Calculated properties

GLLB-SC run on MgCN2 (magnesium cyanamide) (space group R-3m, no. 166), at a pressure of 4 GPa (remark: doubtful: the differences between the cells may be largely numerical noise or rounding) finished: electron effective mass = 1.12 m0
OFR2 run on Sr2CaO3 (space group P-3m1, no. 164) finished: electron effective mass = 0.52 m0
r2SCAN run on RbCa2O6I (space group R-3, no. 148) finished: electron effective mass = 0.63 m0
r2SCAN run on Zr3PbO8 (space group I-42m, no. 121) finished: electron effective mass = 0.91 m0
PBEsol run on GeN3Cl (space group P2_1/m, no. 11) (remark: doubtful) finished: electron effective mass = 1.36 m0
HISS+SOC run on Ba2Ag2SeTeCl2 (space group P4mm) finished: electron effective mass = 0.29 m0
HSE06+D3(BJ) run on TiSn3S4Se4 (space group P3m1, no. 156) finished: electron effective mass = 0.59 m0
r2SCAN+D3(BJ)-ATM run on MgCdZn2Se2S2 (space group C2) finished: electron effective mass = 0.18 m0
PBEsol run on CaMg2Se3 (space group Immm, no. 71) finished: electron effective mass = 0.17 m0
r2SCAN+rVV10 run on Mg6TiO8 (space group Fm-3m, no. 225) (remark: doubtful) finished: electron effective mass = 3.01 m0
HSEsol+SOC run on ZnP2 (zinc diphosphide) (space group Pna2_1, no. 33) finished: electron effective mass = 0.45 m0
WC run on SrZnSi2N4 (space group I-4, no. 82) finished: electron effective mass = 0.33 m0
HSE06 run on FrGaS2 (space group C2/c, no. 15) finished: electron effective mass = 0.28 m0
PBEsol run on LiMgBi (space group R-3m, no. 166) finished: electron effective mass = 0.05 m0
PBEsol run on Zn5SeTe4 (space group R3m) finished: electron effective mass = 0.10 m0
PBEsol run on SrMgO2 (space group P4/nmm, no. 129) finished: electron effective mass = 0.55 m0